Calculated properties

Compound; Space group; Functional; Result
LaPuH2Cl4; P-6m2; r2SCAN+rVV10 shifted to the HSE06 gap; "long-wavelength index of refraction 1.86; high-frequency dielectric constant ε_∞ 3.47; refractive index at 589 nm 1.89; long-wavelength birefringence 0.110; birefringence value (Δn) at λ = 589 nm 0.121; V-number 42"
trigonal NaAgRuF6; P-31c; r2SCAN shifted to the HSE06 gap; "long-wavelength index of refraction 1.70; high-frequency dielectric constant ε_∞ 2.90; refractive index at 589 nm 1.88; long-wavelength birefringence 0.051; birefringence value (Δn) at λ = 589 nm 0.132; direct-transition absorption onset at α = 1 × 10⁴ cm⁻¹ 2.18 eV"
orthorhombic K3Na2I5; Immm; r2SCAN shifted to the HSE06 gap with spin–orbit coupling; "long-wavelength index of refraction 1.77; high-frequency dielectric constant ε_∞ 3.13; refractive index at 589 nm 1.81; long-wavelength birefringence 0.003; birefringence value (Δn) at λ = 589 nm 0.003; V-number 25"
6H-perovskite Ba3CaSb2O9; -; r2SCAN shifted to the HSE06 gap; "long-wavelength index of refraction 1.87; high-frequency dielectric constant ε_∞ 3.50; refractive index at 589 nm 1.90; long-wavelength birefringence 0.017; birefringence value (Δn) at λ = 589 nm 0.018; V-number 46"